Calculated properties

| Compound | System | Functional | Remark | Defect bond length d_C-P from a single-k-point calculation in the 64-site supercell [Å] | Total magnetic moment (spin contribution) [μB] |
|---|---|---|---|---|---|
| InP | P on the In site next to a C atom occupying a P lattice site, trigonal C_3v center, charge q = +1 | r2SCAN | further local modes may be missing | 1.790 | 0 |